According to PBEsol with spin–orbit coupling + Landauer transport, the Zn-decorated Σ3(111)/[1-10] coherent twin GB in fcc-Ir (substituting for Ir, 3.12 solute atoms per nm²) (remark: the same calculation in r2SCAN missed its lab check on pure metals' clean boundaries; may not be converged) has an increase in resistance-area product over the clean boundary of 0.254 fΩ m², a RA of 0.392 fΩ m², a 1 − T̄ (T̄ = mean electron transmission probability) of 41.5 % and an area-normalised Landauer conductance, G/A of 1.060 ×10¹⁵ S/m².